According to RPBE on r2SCAN+rVV10 geometries, a shorted capacitor of polar (Pca21) Hf0.5Zr0.5O2 (001) between Mo(110) electrodes (8 cation planes thick, ordered alloy, bcc Mo strained to fit the film, abrupt single-domain model, polarization counted from cubic fluorite, with Hf in place of all the outermost cations at its top interface, polarized away from the top interface) (remark: not checked against measurements) has a top-contact Schottky barrier for electrons minus that of the stoichiometric contact of -0.04 eV.